At the r2SCAN level, trigonal Al$_{2}$MoO$_{9}$Sr$_{3}$ in P$\bar{3}$m1 shows a root-mean-square displacement of Sr along one axis at 298 K of 0.073 Å, a root-mean-square displacement of Al along one axis at 298 K of 0.060 Å, a root-mean-square displacement of Mo along one axis at 298 K of 0.050 Å and a root-mean-square displacement of O along one axis at 298 K of 0.077 Å.
According to r2SCAN, orthorhombic CsH$_{5}$N$_{2}$ in Pnma has a root-mean-square displacement of Cs along one axis at 298 K of 0.189 Å, a root-mean-square displacement of N along one axis at 298 K of 0.193 Å and a root-mean-square displacement of H along one axis at 298 K of 0.250 Å.